Computed values

| Formula | Space group | Method | Result |
|---|---|---|---|
| Na2BaOsO5 | Immm | r2SCAN | occupation n_5p per Ba atom 5.9; occupied Ba 5p band center relative to the valence band maximum -11.98 eV; occupation n_5d per Os atom 5.1; occupied Os 5d band center relative to the valence band maximum -5.37 eV; occupation n_2p per O atom 5.0; occupied O 2p band center relative to the valence band maximum -3.38 eV |
| Hf2MoPt | Fm-3m | r2SCAN | occupation n_5d per Hf atom 2.9; occupied Hf 5d band center relative to the Fermi level -2.69 eV; occupation n_4d per Mo atom 5.6; occupied Mo 4d band center relative to the Fermi level -1.66 eV; occupation n_5d per Pt atom 8.7; occupied Pt 5d band center relative to the Fermi level -4.58 eV |
| ScGeSi | Cmcm | r2SCAN | occupation n_3d per Sc atom 2.0; occupied Sc 3d band center relative to the Fermi level -2.01 eV; occupation n_4s per Ge atom 1.4; occupied Ge 4s band center relative to the Fermi level -8.23 eV; occupation n_4p per Ge atom 2.7; occupied Ge 4p band center relative to the Fermi level -3.13 eV |
| Ba2Ag3Zn4Ga | P-4m2 | r2SCAN | occupation n_5p per Ba atom 6.0; occupied Ba 5p band center relative to the Fermi level -13.83 eV; occupation n_4d per Ag atom 9.9; occupied Ag 4d band center relative to the Fermi level -5.16 eV; occupation n_3d per Zn atom 10; occupied Zn 3d band center relative to the Fermi level -7.50 eV |
| LaMgAuSi2 | I-4m2 | r2SCAN | occupation n_5d per La atom 2.4; occupied La 5d band center relative to the Fermi level -3.04 eV; occupation n_4f per La atom 0.2; occupied La 4f band center relative to the Fermi level -1.90 eV; occupation n_5d per Au atom 9.6; occupied Au 5d band center relative to the Fermi level -5.81 eV |
| Sr2AcPaP4 | P2/m | r²SCAN+rVV10 | occupation n_3p per P atom 4.1; occupied P 3p band center relative to the valence band maximum -1.55 eV |
| Sc2MoC2 | C2/c | r2SCAN | occupation n_3d per Sc atom 1.8; occupied Sc 3d band center relative to the Fermi level -2.32 eV; occupation n_4d per Mo atom 5.0; occupied Mo 4d band center relative to the Fermi level -3.41 eV; occupation n_2p per C atom 3.3; occupied C 2p band center relative to the Fermi level -3.53 eV |
| C12H16N3O2 | C2/c | r²SCAN+rVV10 | occupation n_2p per N atom 2.9; occupied N 2p band center relative to the valence band maximum -6.19 eV |
| Ra2NpS4 | Pbam | r²SCAN+rVV10 | occupation n_6d per Np atom 2.3; occupation n_5f per Np atom 3.9; occupied Np 5f band center relative to the valence band maximum -0.80 eV; occupation n_3p per S atom 5.0; occupied S 3p band center relative to the valence band maximum -1.85 eV |
| Sc4Ge2N | I4/mmm | r2SCAN | occupation n_3d per Sc atom 1.7; occupied Sc 3d band center relative to the Fermi level -2.68 eV; occupation n_4s per Ge atom 1.5; occupied Ge 4s band center relative to the Fermi level -8.81 eV; occupation n_4p per Ge atom 3.5; occupied Ge 4p band center relative to the Fermi level -2.49 eV |
| BiCuMgS3 | P21/m | r2SCAN | occupation n_6s per Bi atom 2.0; occupied Bi 6s band center relative to the valence band maximum -11.32 eV; occupation n_6p per Bi atom 2.1; occupation n_3d per Cu atom 9.7; occupied Cu 3d band center relative to the valence band maximum -2.43 eV; occupation n_3p per S atom 5.0 |
| La6MgGe2S14 | P3 | r2SCAN | occupation n_3p per S atom 4.7; occupied S 3p band center relative to the valence band maximum -1.97 eV |
| Zr2Co2Pt | P4/mbm | r2SCAN | occupation n_4d per Zr atom 3.1; occupied Zr 4d band center relative to the Fermi level -2.57 eV; occupation n_3d per Co atom 7.8; occupied Co 3d band center relative to the Fermi level -2.16 eV; occupation n_5d per Pt atom 8.9; occupied Pt 5d band center relative to the Fermi level -3.52 eV |
| Pt2RhGa | Fmmm | r2SCAN | occupation n_4p per Ga atom 2.1; occupied Ga 4p band center relative to the Fermi level -4.48 eV |
| HfV2Ru5B2 | P4/mbm | r2SCAN | occupation n_2p per B atom 2.4; occupied B 2p band center relative to the Fermi level -4.47 eV |
| BaNi2In3 | Cmcm | r2SCAN | occupation n_5p per Ba atom 5.9; occupied Ba 5p band center relative to the Fermi level -14.00 eV; occupation n_3d per Ni atom 8.9; occupied Ni 3d band center relative to the Fermi level -1.58 eV; occupation n_5s per In atom 1.2; occupied In 5s band center relative to the Fermi level -5.91 eV |